According to HSE12s, a neutral lanthanum-site vacancy (V_La) in SnLaMg (#129) (supercell of 24 atoms) has a density of states N(E) averaged over approximately EF ± 0.4 eV of 0.545 states/eV per atom.

According to HISS, AlLuSi (#63) has a density of states N(E) averaged over approximately EF ± 0.4 eV of 0.227 states/eV per atom.

At the DFT-PBEsol level, a substitutional tin impurity at the gallium site (Sn_Ga) (14-fold site) in Ga₃Co₄Cr (#123) (with 8.33% tin) shows a density of states N(E) averaged over approximately EF ± 0.4 eV of 0.707 states/eV per atom, a net spin magnetisation per cell of 14.6 Bohr magnetons and a largest on-site spin moment of 1.570 Bohr magnetons.

According to DFT-HSE06, a neutral Se vacancy (next to 3 Pt) in TaPtS2Se2 (P3m1) (24-atom cell) has a density of states N(E) averaged over approximately EF ± 0.4 eV of 0.285 states/eV per atom.

According to DFT-PBEsol, a substitutional tin impurity at the aluminum site (Sn_Al) in AlV₃Zr₂ (#166) (1-in-4 replacement) has a density of states N(E) averaged over approximately EF ± 0.4 eV of 1.483 states/eV per atom.

At the r2SCAN+rVV10 level, a substitutional gold impurity at the palladium site (Au_Pd) (site 2 of 4) in BiCu₂Pd₉ (#123) (1-in-18 replacement) shows a density of states N(E) averaged over approximately EF ± 0.4 eV of 0.756 states/eV per atom.

According to DFT-PBEsol, CoCu₂Ba₂O₂Se₂ (#139) has a density of states N(E) averaged over approximately EF ± 0.4 eV of 0.485 states/eV per atom, a spin polarisation of the electronic states near the Fermi level of -53.23 % and a largest on-site spin moment of 1.803 Bohr magnetons.

At the DFT-r2SCAN level, SnSi4C (Imm2) shows a density of states N(E) averaged over approximately EF ± 0.4 eV of 0.125 states/eV per atom.

At the r2SCAN+D3(BJ)-ATM level, Y₄N₃ (#221) shows a density of states N(E) averaged over approximately EF ± 0.4 eV of 0.333 states/eV per atom.

According to DFT-PBEsol, PdZnAu₅W (#42) has a density of states N(E) averaged over approximately EF ± 0.4 eV of 0.608 states/eV per atom.

According to mBEEF, molybdenum diphosphide (#36) has a density of states N(E) averaged over approximately EF ± 0.4 eV of 0.162 states/eV per atom.

At the DFT-PBEsol level, a substitutional zinc impurity at the silver site (Zn_Ag) in alpha′-InAg₃ (1-in-24 replacement) (remark: doubtful) shows a density of states N(E) averaged over approximately EF ± 0.4 eV of 0.301 states/eV per atom.

At the WC level, Ta2W3C5 (Cm) shows a density of states N(E) averaged over approximately EF ± 0.4 eV of 0.500 states/eV per atom.

According to AM05, a neutral O interstitial in BaIr2 (P4332) (24-atom cell) has a density of states N(E) averaged over approximately EF ± 0.4 eV of 0.594 states/eV per atom.

According to DFT-HSE06, As substituting for P (site 3 of 5) in Mo8P5 (Pm) (1 in 10) has a density of states N(E) averaged over approximately EF ± 0.4 eV of 0.430 states/eV per atom.

According to r2SCAN-L, CoRu₅ (#164) has a density of states N(E) averaged over approximately EF ± 0.4 eV of 0.920 states/eV per atom, a spin polarisation of the electronic states near the Fermi level of -6.03 % and a largest on-site spin moment of 1.290 Bohr magnetons.

According to LAK, a substitutional iron impurity at the ruthenium site (Fe_Ru) (site 3 of 6) in Al₅Cu₂NiRu₆ (#99) (with 16.7% iron) (remark: doubtful: the cells may be in different spin or electronic states, so their differences needn't come from the stated change) has a density of states N(E) averaged over approximately EF ± 0.4 eV of 0.629 states/eV per atom and a net spin magnetisation per cell of 5.739 Bohr magnetons.

According to DFT-PBEsol, a neutral carbon-site vacancy (V_C) (next to 3 Si and 1 Sn) in SnSi₆C₂Ge₅ (#1) (supercell of 28 atoms) has a density of states N(E) averaged over approximately EF ± 0.4 eV of 0.222 states/eV per atom.

At the DFT (LDA) level, a neutral lanthanum-site vacancy (V_La) in La₂CaSi₂ (#127) (supercell of 30 atoms) shows a density of states N(E) averaged over approximately EF ± 0.4 eV of 0.681 states/eV per atom.

At the DFT-r2SCAN level, a substitutional silicon impurity at the germanium site (Si_Ge) (9-fold site) in Au₂Sr₂Ge₃ (#11) (1-in-12 replacement) shows a density of states N(E) averaged over approximately EF ± 0.4 eV of 0.308 states/eV per atom.

According to DFT-r2SCAN, InAl₂Cu₃Y₃ (#38) has a density of states N(E) averaged over approximately EF ± 0.4 eV of 0.482 states/eV per atom.

According to DFT (LDA), a neutral tin-site vacancy (V_Sn) in BiSnIn (#156) (supercell of 27 atoms) has a density of states N(E) averaged over approximately EF ± 0.4 eV of 0.523 states/eV per atom.

According to DFT-HSE06, a substitutional platinum impurity at the copper site (Pt_Cu) (next to 2 Cu and 4 Zn) in Zn₅Cu₄Ba₂ (#12) (with 12.5% platinum) has a density of states N(E) averaged over approximately EF ± 0.4 eV of 0.393 states/eV per atom.

At the GAM level, a neutral cobalt-site vacancy (V_Co) in ThCr2Si2-type Co₂SrSi₂ (supercell of 25 atoms) (remark: doubtful: it relaxed to a cell whose proportions differ from the given one's by over 8%) shows a density of states N(E) averaged over approximately EF ± 0.4 eV of 0.571 states/eV per atom.